At the r2SCAN level, WGeO4 in P213 (remark: doubtful) shows a relative total energy (Pnna phase taken as zero) of 57.15 meV atom⁻¹.